According to r2SCAN with HSE06's shift, amorphous Ge24As12Te64 (remark: a learned potential made the glass) has a refractive index at 1550 nm of 4.351.

According to r²SCAN, amorphous cobalt-niobium (85 at.% Co and 15 at.% Nb) (remark: a learned potential made the glass) has a volumetric mass density of 8.918 g/cm³, a mean number of nearest neighbours of 12.6, a mean nearest-neighbour bond distance of 2.575 Å and an energy of formation of 0.0811 eV per atom.

According to r²SCAN, melt-quenched amorphous Al-Ba-Si-B-O (cation ratio Al:Ba:Si:B = 54:25:16:5) (remark: a learned potential made the glass) has a static relative permittivity of 8.91.

At the r²SCAN level, melt-quenched amorphous (Hf0.56Ti0.31Si0.13)O2 (remark: a learned potential made the glass) shows a static relative permittivity of 17.6.

At the r2SCAN with HSE06's shift level, amorphous Si56Mg44 oxynitride with 43% N (remark: a learned potential made the glass) shows a theoretical Tauc gap energy ET of 4.74 eV and a refractive index at 633 nm of 1.782.

According to r2SCAN with HSE06's shift, melt-quenched amorphous gallium-germanium-tellurium (30 at.% Ga, 14 at.% Ge and 56 at.% Te) (remark: a learned potential made the glass; this method failed a lab check: Tauc gap, between like materials) has a theoretical Tauc gap energy ET of 0.798 eV.

At the r²SCAN level, melt-quenched amorphous HZO (Hf:Zr = 81:19) (remark: a learned potential made the glass) shows a static relative permittivity of 20.5.

According to r²SCAN, melt-quenched amorphous B-doped SiO2 (23 cation % B) (remark: a learned potential made the glass) has a static relative permittivity of 3.70.

According to r²SCAN, melt-quenched amorphous Al-Si-Hf-O (cation ratio Al:Si:Hf = 65:25:10) (remark: a learned potential made the glass) has a static relative permittivity of 8.06.

According to r²SCAN, amorphous Al76La24 oxide (remark: a learned potential made the glass) has a static relative permittivity of 12.7.

At the r2SCAN with HSE06's shift level, melt-quenched amorphous gallium-antimony-tellurium-selenium (15 at.% Ga, 33 at.% Sb, 44 at.% Te and 8 at.% Se) (remark: a learned potential made the glass) shows a refractive index at 1550 nm of 4.408.

At the r²SCAN level, melt-quenched amorphous Zr30.9Hf4.2O54.5N10.4 (remark: a learned potential made the glass) shows a static relative permittivity of 26.0.

At the r2SCAN with HSE06's shift level, melt-quenched amorphous Si29.8Al9.9O32N28.3 (remark: a learned potential made the glass) shows a theoretical Tauc gap energy ET of 5.10 eV and a refractive index at 633 nm of 1.784.

According to r²SCAN, melt-quenched amorphous Al-Ti-Sr-O (cation ratio Al:Ti:Sr = 65:19:16) (remark: a learned potential made the glass) has a static relative permittivity of 11.2.

According to r2SCAN with HSE06's shift, melt-quenched amorphous Al-Ti-Sr-O (cation ratio Al:Ti:Sr = 51:38:11) (remark: a learned potential made the glass) has a theoretical Tauc gap energy ET of 4.47 eV and a refractive index at 633 nm of 1.938.

At the r2SCAN+rVV10 level, melt-quenched amorphous Si-Al-K-P-O (cation ratio Si:Al:K:P = 45:25:16:14) (remark: a learned potential made the glass) shows a volumetric mass density of 2.337 g/cm³, a Young's modulus of elasticity of 56.6 GPa, an average cation coordination number of 4.60, a mean nearest-neighbour bond distance of 1.986 Å and an energy of formation of -2.90 eV per atom.

At the r2SCAN+rVV10 level, melt-quenched amorphous Si35.7Ba2.7O37N24.7 (remark: a learned potential made the glass) shows a volumetric mass density of 2.875 g/cm³, a Young's modulus of elasticity of 116 GPa, an average cation coordination number of 4.22, a mean nearest-neighbour bond distance of 1.828 Å and an energy of formation of -2.14 eV per atom.

According to r2SCAN with HSE06's shift, amorphous Ba39Si35Al26 oxide (remark: a learned potential made the glass) has a theoretical Tauc gap energy ET of 5.82 eV and a refractive index at 633 nm of 1.667.

At the r2SCAN with HSE06's shift level, melt-quenched amorphous germanium-arsenic-tellurium-selenium (11 at.% Ge, 22 at.% As, 25 at.% Te and 42 at.% Se) (remark: a learned potential made the glass) shows a refractive index at 1550 nm of 3.047.

At the r²SCAN level, amorphous La59Zr41 oxide (remark: a learned potential made the glass) shows a static relative permittivity of 24.9.

At the r2SCAN+rVV10 level, melt-quenched amorphous germanium-tellurium-selenium (45 at.% Ge, 16 at.% Te and 39 at.% Se) (remark: a learned potential made the glass) shows a volumetric mass density of 4.895 g/cm³, a Young's modulus of elasticity of 25.1 GPa, a mean number of nearest neighbours of 2.90, a mean nearest-neighbour bond distance of 2.525 Å and an energy of formation of -0.0881 eV per atom.

At the r2SCAN+rVV10 level, melt-quenched amorphous Pb-Ti-Bi-La-O (cation ratio Pb:Ti:Bi:La = 31:29:21:19) (remark: a learned potential made the glass) shows a volumetric mass density of 6.949 g/cm³, a Young's modulus of elasticity of 52.6 GPa, an average cation coordination number of 5.26, a mean nearest-neighbour bond distance of 2.256 Å and an energy of formation of -2.47 eV per atom.

According to r²SCAN, amorphous nickel-cobalt-phosphorus (56 at.% Ni, 20 at.% Co and 24 at.% P) (remark: a learned potential made the glass) has a volumetric mass density of 7.969 g/cm³, a mean number of nearest neighbours of 11.7, a mean nearest-neighbour bond distance of 2.458 Å and an energy of formation of -0.268 eV per atom.

At the r²SCAN level, melt-quenched amorphous Si0.473C0.231N0.297:H (9 at.% H, density 2.429 g/cm³) (remark: a learned potential made the glass) shows a static relative permittivity of 8.67.